Simulation summary

Compound, Case, Method, Remark, q for E_VBM ≤ E_F ≤ E_CBM in a-In2O3 [e]
defect complex of an oxygen vacancy and an added fluorine atom near the a-HfO2/a-In2O3 heterointerface, 0.0 Å into the a-HfO2 from interface 1, HISS, one site in one model; shallow levels aren't counted, 1